Computed values

| Crystal | Symmetry | Case | Method | VBM depth below vacuum [eV] |
|---|---|---|---|---|
| WMoTe4 | - | Cr substituting for W in a sheet, 1 in 6 | hybrid DFT (HSE06) | 5.17 |
| As₂SSe₂ | R3̄m | 2D slab, 2 layers | r²SCAN+D3(BJ) | 5.33 |
| (101)-oriented Lu₂MoO₆ surface | I4̄2m | 3.9 Å film | hybrid DFT (HSE06) | 7.65 |
| (112̄0)-oriented SrCaNF surface | R3m | 10.8 Å film | DFT (r2SCAN) | 2.70 |